DFT results

When the Y-Rh-Ga compound Y₃Rh₅Ga₂ (#127) is calculated with r²SCAN, the shortest Rh–Ga distance is 2.47 Å, the shortest Y–Ga distance is 2.88 Å and the shortest Y–Rh distance is 2.88 Å.
When the Mg-Zn-Ga compound Mg₂Zn₄Ga₅ (#71) is calculated with r²SCAN, the smallest gallium–gallium separation d_min is 2.53 Å, the smallest zinc–zinc separation d_min is 2.63 Å, the shortest Zn–Ga distance is 2.67 Å and the shortest Mg–Zn distance is 2.74 Å.
When Ba₃Sn₂Ge₄ (barium tin germanide) (#12) is calculated with r²SCAN, the smallest germanium–germanium separation d_min is 2.57 Å, the shortest Sn–Ge distance is 2.78 Å and the shortest Ba–Ge distance is 3.31 Å.
When CsK₂CeI₈ (cesium potassium cerium iodide) (#10) is calculated with r2SCAN+rVV10, the shortest Ce–I distance is 3.02 Å, the smallest iodine–iodine separation d_min is 3.20 Å, the shortest K–I distance is 3.54 Å and the shortest Cs–I distance is 3.91 Å.
When Ca₂SI₂ (#166) is calculated with r2SCAN+rVV10, the shortest Ca–S distance is 2.91 Å and the shortest Ca–I distance is 3.08 Å.
When Zr2CuB2 (Cmmm) is calculated with r²SCAN, the smallest boron–boron separation d_min is 1.78 Å, the shortest Zr–B distance is 2.49 Å and the shortest Cu–B distance is 2.56 Å.
When the Sr-Rh-Bi compound SrRhBi₃ (#31) is calculated with r2SCAN+rVV10, the shortest Rh–Bi distance is 2.66 Å and the shortest Sr–Rh distance is 3.26 Å.
When Na₂ScInS₄ (sodium scandium indium sulfide) (#10) is calculated with r²SCAN, the shortest Sc–S distance is 2.61 Å, the shortest In–S distance is 2.63 Å and the shortest Na–S distance is 2.85 Å.
We ran r²SCAN on the Y-Hf-Rh compound Y₅HfRh₆ (#71) and found that its shortest Hf–Rh distance is 2.80 Å and its shortest Y–Rh distance is 2.88 Å.
When RaCmF₅ (#15) is calculated with r²SCAN, the Cm–F nearest-neighbor distance is 2.34 Å and the shortest Ra–F distance is 2.77 Å.
When Nb₂NiTe₂Se₄ (#12) is calculated with r2SCAN+rVV10, the shortest Ni–Se distance is 2.30 Å, the shortest Ni–Te distance is 2.51 Å and the shortest Nb–Se distance is 2.61 Å.
We ran r²SCAN on Am₂O₂Br (#12) and found that its shortest Am–O distance is 2.27 Å and its shortest Am–Br distance is 3.30 Å.
We ran r²SCAN on CaCoPtGe₂ (calcium cobalt platinum germanide) (#119) and found that its shortest Co–Ge distance is 2.44 Å, its shortest Pt–Ge distance is 2.44 Å and its shortest Ca–Ge distance is 3.21 Å.
When the Yb-Pd-Al compound YbPd₅Al₂ (#139) is calculated with r²SCAN, the shortest Pd–Al distance is 2.55 Å and the shortest Yb–Pd distance is 2.90 Å.
We ran r²SCAN on La₂GaGe₃ (lanthanum gallium germanide) (#25) and found that its shortest Ga–Ge distance is 2.48 Å, its smallest germanium–germanium separation d_min is 2.53 Å and its shortest La–Ge distance is 3.27 Å.
When ordered Zr₀.₅Ti₀.₅Pd₇ (#123) is calculated with r²SCAN, the shortest Ti–Pd distance is 2.74 Å, the smallest palladium–palladium separation d_min is 2.75 Å and the shortest Zr–Pd distance is 2.77 Å.
We ran r²SCAN on the Y-Mg-Fe compound Y₂MgFe (#123) and found that its shortest Y–Fe distance is 2.99 Å and its shortest Y–Mg distance is 3.40 Å.
When Ba₃AsP₂ (#189) is calculated with r2SCAN+rVV10, the smallest phosphorus–phosphorus separation d_min is 2.31 Å, the smallest arsenic–arsenic separation d_min is 2.45 Å, the shortest Ba–P distance is 3.18 Å and the shortest Ba–As distance is 3.31 Å.
When Ra₂Cu₃O₄Cl₂ (#139) is calculated with r2SCAN+U, the shortest Cu–O distance is 1.93 Å, the shortest Ra–O distance is 2.85 Å and the shortest Ra–Cl distance is 3.25 Å.
We ran r²SCAN on the V-W-Cr compound V₅W₅Cr₂ (#12) and found that its shortest V–W distance is 2.58 Å, its shortest V–Cr distance is 2.59 Å, its smallest tungsten–tungsten separation d_min is 2.61 Å and its shortest W–Cr distance is 2.62 Å.
We ran r2SCAN+rVV10 on Ba2CuNpS5 (Cmc21) and found that its shortest Cu–S distance is 2.25 Å, its shortest Np–S distance is 2.56 Å and its shortest Ba–S distance is 3.02 Å.
We ran r2SCAN+U on MnFeF₄ (manganese iron fluoride) (#30) and found that its shortest Fe–F distance is 2.06 Å and its shortest Mn–F distance is 2.07 Å.
When Tl₂PdBr₂Cl₂ (#65) is calculated with r2SCAN+rVV10, the shortest Pd–Cl distance is 2.31 Å, the shortest Pd–Br distance is 2.46 Å and the shortest Tl–Cl distance is 3.24 Å.
When RbCuZrTeS₂ (#63) is calculated with r2SCAN+rVV10, the shortest Cu–S distance is 2.27 Å, the shortest Cu–Te distance is 2.59 Å, the shortest Zr–S distance is 2.60 Å and the shortest Rb–S distance is 3.31 Å.
We ran r2SCAN+rVV10 on Cs₃Pb₂I₄Cl₃ (#44) and found that its shortest Pb–Cl distance is 2.83 Å, its shortest Pb–I distance is 3.13 Å, its shortest Cs–Cl distance is 3.56 Å and its shortest Cs–I distance is 3.78 Å.
We ran r²SCAN on NaNi₄S₂ (sodium nickel sulfide) (#65) and found that its shortest Ni–S distance is 2.20 Å and its shortest Na–S distance is 3.06 Å.
When CrCo5As (P4/mmm) is calculated with r²SCAN, the shortest Co–As distance is 2.36 Å, the smallest cobalt–cobalt separation d_min is 2.47 Å and the shortest Cr–Co distance is 2.47 Å.
When TlFe(CO₃)₂ (#148) is calculated with r2SCAN+U, the shortest C–O distance is 1.28 Å, the shortest Fe–O distance is 2.01 Å and the shortest Tl–O distance is 2.85 Å.
When the Zr-Co-Ga compound Zr₂CoGa₈ (#123) is calculated with r²SCAN, the shortest Co–Ga distance is 2.42 Å, the smallest gallium–gallium separation d_min is 2.56 Å and the shortest Zr–Ga distance is 2.88 Å.
When K₂GeCl₄F₂ (#12) is calculated with r²SCAN, the shortest Ge–F distance is 1.80 Å, the shortest Ge–Cl distance is 2.30 Å and the shortest K–F distance is 2.78 Å.
We ran r²SCAN on the Nb-Ru-Ir-Zn compound NbRuIrZn (#216) and found that its shortest Nb–Ir distance is 2.67 Å, its shortest Nb–Ru distance is 2.67 Å and its shortest Ru–Zn distance is 2.67 Å.
When RbAcSnSe₃ (rubidium actinium tin selenide) (#11) is calculated with r2SCAN+rVV10, the shortest Sn–Se distance is 2.64 Å, the shortest Ac–Se distance is 3.06 Å and the shortest Rb–Se distance is 3.45 Å.